Formula & Space group & Case & observed & Functional & Result \\
\hline
BaAl4Se7 & Pc & neutral Al vacancy (site 1 of 4), 24-atom cell & - & DD-r2SCANH & computed ε(lowest unoccupied) − ε(highest occupied) 1.522 eV; net μ_spin per cell 1 μB; max. atomic spin moment ms 0.449 μB \\
rhombohedral perovskite lanthanum aluminate & - & Ni substitutional on Al (NiAl), 7.14% Ni & undoped LaAlO3 (perovskite, R-3c): band gap = 5.6 eV & sX-LDA & computed largest energy gap near the Fermi level 4.182 eV; computed ε(lowest unoccupied) − ε(highest occupied) 0.768 eV; net μ_spin per cell 1 μB; max. atomic spin moment ms 1.536 μB \\
Sc2MoO6 & P42/mnm & (001) surface, 13.9 Å film & - & HISS & electron affinity χ 1.9 eV \\
tetragonal ordered Mg0.5Zn0.5O & P-4m2 & - & - & PBEsol & formation energy per atom -2.0 eV per atom \\